The Si–Si complex (Si_Al–Si_Al) in θ-aluminium oxide (C2/m, #12) (charge state 0, Cs symmetry) was studied in HSE06 at r2SCAN's lattice, where its mean distance from Si to 2 O neighbours (for the other of the defect's two Si) equals 1.747 Å and its mean distance from Si to 2 O neighbours (for one of the defect's two Si) equals 1.747 Å. Within DFT (r2SCAN), an H atom (neighbours Zn at 1.73 Å (which has 3 O), In at 2.06 Å (5 O); nearest O at 2.51 and 2.67 Å) at an O vacancy holding one H (charge 0; as H on metal; the missing O was bonded to 2 In and 2 Zn; nearest metals Zn at 1.9 Å, In at 2.0 Å, In at 2.0 Å, Zn at 2.3 Å and Zn at 3.1 Å) in amorphous InGaZnO_x (In/Ga/Zn molar ratio 5/1/6) (remark: not checked against measurements; a learned potential made the glass; it may ionize in a larger cell; this form is never the stable one in HSE06) is found to have an isotropic ¹H hyperfine coupling of 99 MHz, a principal ¹H hyperfine value (smallest in size) of 96.0 MHz, a principal ¹H hyperfine value (middle in size) of 97.0 MHz and a principal ¹H hyperfine value (largest in size) of 106 MHz. CH2C(CH2)NCH(ads) on the mixed Ni–Si termination of NiSi(010) (unit cell edges b < a < c) was studied in rev-vdW-DF2 (remark: this method missed its lab check), where its formation energy (against CH4(g), NH3(g) and H2(g)) equals 3.62 eV. A surface Ru atom (bonded to 9 Ru, and to O of the adsorbate; level with the adsorbate-free surface's top heavy atom) beside intact adsorbed tBuOH on Ru(0001) (clean surface) (surface concentration Γ = 0.99 nm⁻²) was studied in RPBE ΔSCF on r2SCAN+rVV10 geometries (remark: its lab check passed, but had no case like this), where its core-level Ru 3d5/2 binding energy (from the Fermi level, calibrated to one measured line) equals 279.81 eV and its core-level Ru 3d5/2 binding-energy shift (relative to the substrate's own line) equals -0.19 eV. Within binary-encounter-Bethe (BEB) theory on G0W0 levels//ωB97X-D3(BJ), gaseous HfOI2 (name: diiodooxohafnium) (remark: not checked against measurements) is found to have a total electron-impact ionization cross section at 12 eV of 1.27 Å², a total electron-impact ionization cross section at 15 eV of 4.47 Å², a total electron-impact ionization cross section at 20 eV of 8.56 Å², a total electron-impact ionization cross section at 30 eV of 13.3 Å², a total electron-impact ionization cross section at 50 eV of 16.2 Å² and a total electron-impact ionization cross section at 70 eV of 16.3 Å². Within ωB97M-V/C-PCM//B3LYP-D4, Mo–O bond scission in MoO2(OH)-OMoO2OH, a molecular model of MoO3, via acidic hydrolysis with H3O⁺ in water (6 more waters included explicitly, 1 mol dm⁻³ etchant, proceeds by hydrolysis) (remark: this method missed its lab check; the metal has fewer neighbors than in many solids, so may react far more easily than its film; the metal may hold too few waters; ωB97M-V's barriers on metals are below measured ones; forms with a further bridge, which can be much lower, were left out) is found to have a Gibbs energy barrier at 25 °C (largest rise from the reactants or any minimum reached first) of 47.1 kJ/mol and a log10 of the Eyring rate per bond in s⁻¹ (25 °C, 1 mol/L of etchant) of 4.5. Within r2SCAN on r2SCAN+rVV10 geometries, an O atom (in C3NiO3; bonded to C; O-C 1.14 Å) of the adsorbed product of the step Ni(CO)4 → Ni(CO)3* + CO* on Rh(111) (clean surface) (surface concentration Γ = 1.01 nm⁻²) (remark: the product may have lower forms) is found to have a Bader charge of O (ground state) of -1.11 e. Within DFT (r2SCAN), Ga on W's site in amorphous W50Si20N30 (mean over sites) (remark: not checked against measurements; a learned potential made the glass; the glass settled further at some sites) is found to have a substitution energy (against bulk Ga and bulk W) of 0.98 eV. Within rev-vdW-DF2, the reaction H2* → 2 H* on Si-terminated IrSi(011) (axes b < a < c) precovered with 15.3 Si per nm² (1.57 nm² cell) (remark: this method missed its lab check on clean surfaces' barriers; the layer is metastable) is found to have an energy of the transition state relative to the gas-phase reactant of 0.54 eV. Within r2SCAN molecular dynamics, one impact of a neutral 15 eV Ar atom on Mo(110) with 0.5 ML O in threefold hollows, (2×1) (θ = 0°, aim point 0.1 Å from the topmost Mo atom, impact parameters 1.77 Å to O at 1.1 Å above the top and 1.78 Å to O at 1.1 Å above the top, T = 0 K, depth positive below the host's topmost atom and negative above) (remark: one trajectory, not a mean) is found to have a kinetic energy of the projectile (at 64.5 fs) of 5.39 eV, a kinetic energy of the projectile (at 77.2 fs) of 5.50 eV, a kinetic energy of the projectile (at 89.8 fs) of 5.52 eV, a kinetic energy of the projectile (at 115 fs) of 5.53 eV and a kinetic energy of the projectile (at 127.5 fs) of 5.53 eV. Within HSE06+D3(BJ), interstitial O near the interface of amorphous HfO2 on monolayer WSe2 (0.1 Å into the monolayer WSe2 from interface 1, bonded to 1 Hf + 1 Se at charge 0, bonded to 3 Hf at charge -2) (remark: one site in one model; this method missed its lab check) is found to have an isotropic O-17 hyperfine coupling of the atom with the most spin (charge state -1) of -135.7 MHz. Within DLPNO-CCSD(T)/CBS//B3LYP-D4 plus ωB97M-V/SMD solvation, the scission by aqueous HF2⁻ of the Zr–N bond in a ZrF3-NH2 cluster modeling the oxidized surface of zirconium nitride (3 extra explicit H2O, [etchant] = 1 M, incoming ligand coordinates to the metal first) (remark: this method missed its lab check; includes the metal's uptake of water; the metal may hold too few waters) is found to have a Gibbs energy of the reactant complex relative to the separated reactants (25 °C) of -143.1 kJ/mol, a Gibbs energy of the first transition state relative to the separated reactants (Zr-F forms and H transfer, 25 °C) of -116.7 kJ/mol, a Gibbs energy of the first intermediate relative to the separated reactants (with the bond whole and a new group other than water on the metal, 25 °C) of -176.6 kJ/mol, a Gibbs energy of the second transition state relative to the separated reactants (Zr-F forms, 25 °C) of -153.7 kJ/mol, a Gibbs energy of the second intermediate relative to the separated reactants (with the bond whole and a new group other than water on the metal, 25 °C) of -218.9 kJ/mol and a Gibbs energy of the third transition state relative to the separated reactants (Zr-N breaks, 25 °C) of -170.3 kJ/mol. Ir(cod)Cp adsorbed on Ir(211) precovered with 7.7 O per nm² (1.82 nm² cell, cod: 1,5-cyclooctadiene) was studied in rev-vdW-DF2 (remark: this method missed its lab check on clean surfaces), where its formation energy (against Ir(cod)Cp(g)) equals -1.97 eV. An O atom (neighbours Ga at 1.82 Å (which has 4 O), In at 2.13 Å (6 O), In at 2.31 Å (5 O); 2.36 Å from the defect) at an O vacancy (charge 0; the missing O was bonded to 2 Ga and 1 Zn; nearest metals Ga at 1.4 Å, Ga at 1.5 Å, Zn at 2.1 Å, Ga at 2.8 Å and Ga at 3.7 Å) in amorphous InGaZnO_x (In/Ga/Zn molar ratio 2/1/1) (1 eV broadening, energies calibrated against the measured ZnO peak) was studied in r2SCAN with a full core hole (remark: not checked against measurements; a learned potential made the glass), where its peak cross-section of the O K-edge absorption (the only peak) equals 1.15 Mb. perovskite SrZrO3:Mg,La (1 Mg_Zr + 2 La_Sr per 8 f.u.) (most favorable arrangement found, cell and ions relaxed, space group P1, pseudo-cubic axes with a ≤ b ≤ c, monodomain fixed-strain response at 0 K) was studied in DFT-PBEsol (remark: the same calculation in r2SCAN+rVV10 missed its lab check; the cell is polar, so this may be a frozen ferroelectric's response), where its mean static permittivity equals 33.6, its static permittivity along a equals 34.9, its static permittivity along b equals 32.8 and its static permittivity along c equals 33.1. A surface Zn atom (bonded to 4 O; 1.3 Å below the adsorbate-free surface's top heavy atom; one of 2 alike) beside the adsorbed product of the step O-H* + ZnMe2 → O-ZnMe* + CH4 on hydroxyl-terminated wurtzite ZnO(0001) with bridging OH at a surface density of 5.6 nm⁻² (surface concentration Γ = 0.92 nm⁻²) was studied in r2SCAN on r2SCAN+rVV10 geometries (remark: the slab has an unscreened polarization field; the product may have lower forms), where its Bader charge of Zn (ground state) equals 1.27 e, its Bader charge of Zn (with the core hole, counting its charge) equals 1.82 e and its range of the initial-state Zn 2p3/2 shifts over the like atoms (highest less lowest) equals 0.25 eV.